{"compound": "TiRu2Pt2Al3", "space_group": "P4mm", "system": "(110) surface, 4.4 Å film", "method": "HSE06", "E_vac − EF [eV]": 4.6}
{"compound": "(311) fluorite-type PtSn2 surface", "system": "7.8 Å film", "method": "LDA", "E_vac − EF [eV]": 4.6}
{"compound": "(100) orthorhombic HfMoN2 surface", "space_group": "Pnma, orthorhombic", "system": "8.1 Å film", "method": "HSE12s", "remark": "doubtful: the cell's symmetry or starting geometry may have kept it from a lower structure", "E_vac − EF [eV]": 4.5}
{"compound": "Ta2Co", "space_group": "I4/mcm", "system": "(100) surface, 9.1 Å film", "method": "r²SCAN+rVV10", "E_vac − EF [eV]": 3.7}